Within r2SCAN-D4//ωB97X-D3(BJ), the SiH3CHCH2SiH3 + H channel of gas-phase (CH2SiH3)2 dissociation (parent molecule: 1,4-disilabutane) (remark: not checked against measurements) is found to have a bond dissociation energy D_0 of 3.79 eV.
Within r2SCAN-D4//ωB97X-D3(BJ), the loss of NH2 from ZnF(NH2) to give ZnF in the gas phase (remark: not checked against measurements) is found to have a bond dissociation energy D_0 of 3.35 eV.
the gas-phase dissociation TiCl2(NMe2)2 → TiCl(NMe2)2 + Cl was studied in ωB97M-V//ωB97X-D3(BJ) (remark: not checked against measurements), where its bond dissociation energy D_0 equals 4.38 eV.
Within B2GP-PLYP-D3(BJ)//ωB97X-D3(BJ), the CF3OCF2 + H channel of gas-phase CF3OCHF2 dissociation (parent molecule: difluoromethyl trifluoromethyl ether) (remark: not checked against measurements) is found to have a bond dissociation energy D_0 of 4.35 eV.
the gas-phase dissociation SeMe(SH) → SeMe + SH was studied in CCSD(T)//ωB97X-D3(BJ) (remark: not checked against measurements), where its bond dissociation energy D_0 equals 2.36 eV.
the IrO2 + O channel of gas-phase IrO3 dissociation was studied in r2SCAN-D4//ωB97X-D3(BJ) (remark: not checked against measurements), where its bond dissociation energy D_0 equals 5.06 eV.
Within r2SCAN-D4//ωB97X-D3(BJ), the loss of CO from FeI(CO) to give FeI in the gas phase (remark: not checked against measurements; a ground state's spin is unsure) is found to have a bond dissociation energy D_0 of 2.22 eV.
the gas-phase dissociation InMe2(NMe2) → InMe(NMe2) + CH3 was studied in ωB97M-V//ωB97X-D3(BJ) (remark: not checked against measurements), where its bond dissociation energy D_0 equals 2.78 eV.
the gas-phase dissociation MoCpH → MoH + Cp was studied in PBE0-D3(BJ)//ωB97X-D3(BJ) (remark: not checked against measurements; a ground state's spin is unsure), where its bond dissociation energy D_0 equals 2.94 eV.
the gas-phase dissociation ZnHF → ZnH + F was studied in ωB97M-V//ωB97X-D3(BJ) (remark: not checked against measurements), where its bond dissociation energy D_0 equals 5.48 eV.
the gas-phase dissociation Ta(NtBu)(NEt2)3 → Ta(NEt2)3 + NtBu was studied in B2GP-PLYP-D3(BJ)//ωB97X-D3(BJ) (remark: not checked against measurements), where its bond dissociation energy D_0 equals 6.53 eV.
Within B2GP-PLYP-D3(BJ)//ωB97X-D3(BJ), the gas-phase dissociation AlMe(SiMe3) → AlMe + SiMe3 (remark: not checked against measurements) is found to have a bond dissociation energy D_0 of 1.43 eV.
the gas-phase atomization of SbS to Sb + S was studied in B2GP-PLYP-D3(BJ)//ωB97X-D3(BJ) (remark: not checked against measurements), where its bond dissociation energy D_0 equals 3.58 eV.
Within CCSD(T)//ωB97X-D3(BJ), the gas-phase dissociation ZnH(OEt) → ZnH + OEt (remark: not checked against measurements; a structure keeps a stray imaginary mode) is found to have a bond dissociation energy D_0 of 3.93 eV.
the gas-phase dissociation InEt2(hmds) → InEt(hmds) + C2H5 (hmds: bis(trimethylsilyl)amido) was studied in r2SCAN-D4//ωB97X-D3(BJ) (remark: not checked against measurements), where its bond dissociation energy D_0 equals 2.13 eV.
the gas-phase dissociation ZnH(OSiMe3) → Zn(OSiMe3) + H was studied in PBE0-D3(BJ)//ωB97X-D3(BJ) (remark: not checked against measurements), where its bond dissociation energy D_0 equals 3.36 eV.
the gas-phase dissociation ZnCl(Me-amd) → Zn(Me-amd) + Cl (Me-amd: N,N'-dimethylacetamidinato) was studied in r2SCAN-D4//ωB97X-D3(BJ) (remark: not checked against measurements), where its bond dissociation energy D_0 equals 4.62 eV.
the gas-phase dissociation C7F8 → C7F7 (SMILES F[C](F)c1c(F)c(F)c(F)c(F)c1F) + F (parent molecule: octafluorotoluene) was studied in ωB97M-V//ωB97X-D3(BJ) (remark: not checked against measurements), where its bond dissociation energy D_0 equals 5.04 eV.
Within PBE0-D3(BJ)//ωB97X-D3(BJ), the MoF3Cl2 + Cl channel of gas-phase MoF3Cl3 dissociation (remark: not checked against measurements) is found to have a bond dissociation energy D_0 of 1.62 eV.
Within CCSD(T)//ωB97X-D3(BJ), the gas-phase dissociation AsH2(NHtBu) → AsH2 + NHtBu (remark: not checked against measurements) is found to have a bond dissociation energy D_0 of 2.52 eV.
Within B2GP-PLYP-D3(BJ)//ωB97X-D3(BJ), the AlHBr + H channel of gas-phase AlH2Br dissociation (remark: not checked against measurements) is found to have a bond dissociation energy D_0 of 3.44 eV.
Within r2SCAN-D4//ωB97X-D3(BJ), the loss of SiH3 from TeH(SiH3) to give TeH in the gas phase (remark: not checked against measurements) is found to have a bond dissociation energy D_0 of 2.52 eV.
the CoI + I channel of gas-phase CoI2 dissociation was studied in CCSD(T)//ωB97X-D3(BJ) (remark: not checked against measurements; includes a large, rough spin-orbit shift), where its bond dissociation energy D_0 equals 2.99 eV.
the ZrCl3(C2H4) + Cl channel of gas-phase ZrCl4(C2H4) dissociation was studied in r2SCAN-D4//ωB97X-D3(BJ) (remark: not checked against measurements), where its bond dissociation energy D_0 equals 3.91 eV.
Within PBE0-D3(BJ)//ωB97X-D3(BJ), the gas-phase dissociation Te(tBu) → Te + tBu (remark: not checked against measurements) is found to have a bond dissociation energy D_0 of 1.95 eV.
the gas-phase dissociation InMe(OH)2 → In(OH)2 + CH3 was studied in B2GP-PLYP-D3(BJ)//ωB97X-D3(BJ) (remark: not checked against measurements), where its bond dissociation energy D_0 equals 2.60 eV.
Within CCSD(T)//ωB97X-D3(BJ), the gas-phase atomization of ZrH to Zr + H (remark: not checked against measurements; a ground state's spin is unsure; an atom's spin-orbit lowering may be too small) is found to have a bond dissociation energy D_0 of 2.35 eV.
Within PBE0-D3(BJ)//ωB97X-D3(BJ), the gas-phase dissociation SH(OMe) → SH + OCH3 (remark: not checked against measurements) is found to have a bond dissociation energy D_0 of 2.39 eV.
Within PBE0-D3(BJ)//ωB97X-D3(BJ), the gas-phase dissociation HfCp2Br → HfCp2 + Br (remark: not checked against measurements; a ground state's spin is unsure) is found to have a bond dissociation energy D_0 of 4.75 eV.
Within ωB97M-V//ωB97X-D3(BJ), the loss of CO from Mo(CO)(NH3) to give Mo(NH3) in the gas phase (remark: not checked against measurements; a ground state's spin is unsure) is found to have a bond dissociation energy D_0 of 1.19 eV.
the Mo(SiH3)F4 + F channel of gas-phase Mo(SiH3)F5 dissociation was studied in PBE0-D3(BJ)//ωB97X-D3(BJ) (remark: not checked against measurements), where its bond dissociation energy D_0 equals 3.43 eV.
the gas-phase dissociation SiMe2(iBu) → SiMe2 + iBu was studied in r2SCAN-D4//ωB97X-D3(BJ) (remark: not checked against measurements), where its bond dissociation energy D_0 equals 2.66 eV.